r²SCAN predicts that N on the O site adjacent to Si on the Y site in C-type Y2O3 (charge +3, C1 symmetry, local vibrational mode: the 4th highest of 5) (remark: its lab check passed, but had no case like this) has an ω_harm of 806 cm-1, a harmonic LVM frequency (defect nitrogen as ¹⁵N instead of ¹⁴N) of 806 cm-1 and a harmonic wavenumber for ²⁸Si → ³⁰Si isotopic substitution at the Si atom of the defect of 802 cm-1. DD-PBE0 on HSE06 geometries predicts that Fe on the Ga site adjacent to Ge on the Ga site in GaN (charge +1, spin 5/2, about Cs symmetry, nucleus: N with 3 Ga at 1.94 to 1.95 Å and 1 Fe at 1.95 Å, 1.95 Å from the atom with the most spin, mean of 2 alike) has an isotropic hyperfine parameter A_iso of ¹⁴N of 4.69 MHz, a dipolar hyperfine coupling T of ¹⁴N (A∥ = A_iso + 2T) of 1.04 MHz, a quadrupolar coupling constant CQ for nitrogen-14 of -0.75 MHz and a ∫(ρ↑ − ρ↓) dV over the atom's Voronoi cell of 0.183 electrons.